## amorphous In-Ga-Zn oxide (In:Ga:Zn = 5:1:3), In atom (neighbours O at 2.11, 2.18, 2.19, 2.19, 2.28 and 2.52 Å; nearest metal Zn at 3.03 Å; 4.16 Å from the defect) at interstitial H (charge 0; as H on metal; nearest metals Zn at 1.7 Å, In at 2.2 Å, Zn at 2.6 Å, Ga at 3.0 Å and Ga at 3.2 Å)
LAK on r2SCAN geometries results
remark: a learned potential made the glass; the structure isn't a minimum in HSE06; this form is never the stable one in HSE06
site-projected s spin magnetisation (PAW sphere): -0.001 electrons
spin-up minus spin-down p occupancy of the atom's PAW sphere: 0.001 electrons
d-orbital spin population in the atom's PAW sphere: 0.000 electrons

## clean (100) facet of the cubic polymorph of TaN (distorted structure), O atom (bonded to H and C, and to Ta of the surface; donating an H bond to O) of intact adsorbed acetylacetone (enol), adsorbate coverage of 0.65 per nm²
r2SCAN+rVV10 results
remark: the thin slab distorts; the surface is metastable, as it has a lower form; at best metastable, as a reacted form is lower
length of the O–H bond: 0.98 Å
length of the O–C bond: 1.53 Å
oxygen–tantalum bond distance to the surface: 2.23 Å
H···A contact length of the donated hydrogen bond (A = O): 1.81 Å
height h above the top non-H atom of the adsorbate-free slab: 1.4 Å

## the gas-phase ligand exchange AlF3 + Zn(C2H5)2 → Al(C2H5)F2 + Zn(C2H5)F
r2SCAN-D4//ωB97X-D3(BJ) results
remark: not checked against measurements
enthalpy change of the reaction at 298 K: 49.5 kJ/mol

## alpha-quartz SiO2, B_Si-C_Si complex, charge 0, C1 symmetry, local vibrational mode: the 2nd highest of 6
r2SCAN results
remark: its lab check passed, but had no case like this
harmonic wavenumber ν̃: 1367 1/cm
ω_harm (defect B: ¹¹B → ¹⁰B): 1404 1/cm

## rhombohedral Sb2Te3 (R-3m), interstitial P
DD-RSH-CAM + a hydrogenic model with r2SCAN's band mass results
remark: an unsure finite-size correction; a lower state may be missing; spin-orbit coupling matters here, and is left out; this method missed its lab check
trap level E_t − E_v (0/−): 0.00 eV
trap depth E_c − E_t (0/−): 0.28 eV

## NEt3 adsorbed on amorphous Si2N2O with 1.7 NH2, 3.4 OH and 3.4 NH per nm², 0.85 intact molecules per nm²
r2SCAN+rVV10 results
remark: one small patch, and a learned potential made the glass; the surface is metastable, as it has a lower form
d_min(H···N) for O-H···N hydrogen bonds donated by the surface: 1.62 Å
largest adsorption-induced change in C-H bond length: -0.016 Å
largest adsorption-induced change in C-N bond length: 0.011 Å

## BPSG oxide with atomic ratios B/Si = 3/14 and P/Si = 2/14 (simulation cell Si28B6P4O75), one Kr atom
r2SCAN+rVV10 results
remark: not checked against measurements; the glass is a bond-switching model
E(host + gas) − E(host) − E(free gas) at the most stable site (median of 5 cells): -0.23 eV
median of the minimum-energy-site solution energies of 5 cells (ZPVE included, free gas as reference, negative means bound): -0.22 eV

## SiHN(C(CH3)(NCH3))(CH3)* → SiN(C(CH3)(NCH3))(CH3)* + H* on the Ir(111) surface
RPBE//rev-vdW-DF2 results
barrier height from the adsorbed reactant to the transition state: 1.11 eV

## Co (0001), bare, reaction MoO2Br2 → MoO2Br* + Br*, supercell area of 0.84 nm²
RPBE//r2SCAN+rVV10 results
remark: r2SCAN+rVV10 missed its lab check on barriers
saddle-point energy relative to the isolated reactants: -0.75 eV

## amorphous In-Zn-O with In:Zn = 1:1, O atom (bonded to 1 In and 3 Zn at 1.90 to 2.17 Å), non-defective cell, melt-quench realization 1
LAK on r2SCAN geometries results
remark: such values missed their lab check; a learned potential made the glass
NQCC C_Q for ¹⁷O: -1.61 MHz

## gas-phase reaction W(NEt2)6 + NH3 → W(NH2)(NEt2)5 + HNEt2
r2SCAN-D4//PBE0-D3(BJ) results
remark: not checked against measurements
reaction enthalpy ΔH_r at T = 298 K: -26.2 kJ/mol

## amorphous Si42C10O64 cell representing H-free SiOC with 9 at.% C, reaction Si-C + H2O → Si-OH + H-C of one molecule with one Si-C bond, for the bond with the lowest-energy transition state found
r2SCAN+rVV10 results
remark: barely checked against measurements; the glass is a bond-switching model; probably about 0.2 eV too low, to judge by coupled cluster on molecules
activation energy relative to the molecule's lowest-energy state next to the bond: 0.74 eV

## Mn at the Σ7 (0001) twist grain boundary in hcp Ru, Ru-site substitution, d = 1.1 Å from the GB plane, GB area per solute 1.33 nm²
r2SCAN results
remark: this method missed its lab check
E_seg relative to a substitutional site in bulk Ru (negative if bound): -0.29 eV

## SiF3N(CH3)2* → SiF2N(CH3)2* + F* on Co/Si-terminated CoSi(100)
RPBE//rev-vdW-DF2 results
remark: the reactant is unbound in this method, so this means little
barrier height from the adsorbed reactant to the transition state: 0.89 eV

## aqueous conversion of [AgI(H2O)] (linear, singlet) to [AgI(H2O)2] (T-shaped, singlet), atom balance closed with H2O(liq)
LC-ωPBE-D3(BJ)/SMD//B3LYP-D4 with no outer waters results
remark: not checked against measurements
standard Gibbs free energy change at 25 °C: 4.3 kJ/mol

## amorphous InGaZnO4 (cooled at 270 K/ps), Zn atom (bonded to 5 O; to 6 O without the defect; 2.28 Å from the defect) at interstitial H (charge -1; as a hydroxyl; nearest metals Zn at 2.2 Å, Zn at 2.3 Å, In at 2.5 Å, In at 2.6 Å and In at 2.7 Å)
HSE06 on r2SCAN geometries results
remark: such values missed their lab check; a learned potential made the glass; metals trap two of the electrons, and in HSE06 such forms are almost never as stable as charge +1; includes a lasting rearrangement of the glass
⁶⁷Zn quadrupolar coupling constant C_Q: -18.4 MHz